Computed values

1. a free-standing (11-20) film of 10 cation layers cut from wurtzite (P63mc) ZnO, with 3 H2O taken up on each face per 29 Å² cell: r2SCAN on r2SCAN+rVV10 geometries (remark: the same calculation in r2SCAN+rVV10 missed its lab check) surface energy (mean of both faces, relative to the crystal and free H2O at 0 K) -0.53 J/m^2, ΔE per adsorbed H2O with respect to the clean film (negative when adsorption is favored) -1.025 eV